First-principles data

An O atom (bonded to 2 In, 1 Ga and 1 Zn; 3.12 Å from the defect) at interstitial H (charge +1; as a hydroxyl; nearest metals Zn at 2.6 Å, Zn at 2.6 Å, In at 2.8 Å, In at 2.9 Å and Ga at 3.2 Å) in a-InGaZnO4 at a low density of 5.24 g/cm³ was studied in DFT-r2SCAN (remark: such values missed their lab check; a learned potential made the glass), where its C_Q(¹⁷O) equals 2.14 MHz and its EFG asymmetry parameter η equals 0.21.